DFT results

## Ag₂CuSbTe₄(101) surface in I-42m
r²SCAN+rVV10 results
E_surf: 0.33 J/m2

## C₂OZr₆(101) surface in Pnnm
DFT (r2SCAN) results
E_surf: 2.13 J/m2

## C₄HfNb₄(310) surface in I4/m
DFT (r2SCAN) results
E_surf: 1.95 J/m2

## Pd₃Se₂(01-12) surface in R32
DFT (r2SCAN) results
E_surf: 0.75 J/m2

## Ag₄BaGa₂(150) surface in Cmmm
DFT (r2SCAN) results
E_surf: 0.80 J/m2

## AgHf₇O₁₆(010) surface in P1
DFT (r2SCAN) results
remark: may be polar
E_surf: 1.14 J/m2

## AlRuY(101) surface in Pnma
r²SCAN+rVV10 results
E_surf: 1.57 J/m2

## Gd(SH)S in P21/m, (001) surface
r²SCAN+rVV10 results
E_surf: 0.34 J/m2